Calculated properties

hybrid DFT (HSE06) gives an adsorbed Ni adatom on a free-standing single puckered layer of SnS (remark: the same atoms are lower as another defect; such values missed their lab check) a transition level above valence band (+1/0) of 1.16 eV, a transition level below conduction band (+1/0) of 1.07 eV, a transition level relative to the vacuum level (+1/0) of -4.05 eV, a transition level above valence band (0/-1) of 2.02 eV, a transition level below conduction band (0/-1) of 0.21 eV and a transition level relative to the vacuum level (0/-1) of -3.19 eV.
DD-r2SCAN gives In on a lattice site paired with In on a lattice site (InGe–InGe) in diamond-cubic Ge (M$_{tot}$ = 0 μ_B at q = 0, M$_{tot}$ = 1 μ_B at q = -1) (remark: the pair isn't bound at some charges; from an extrapolated curve; such barriers missed their lab check, and real ones can be far lower) a classical capture barrier from the configuration-coordinate curves (electron capture at charge 0) of 0.18 eV.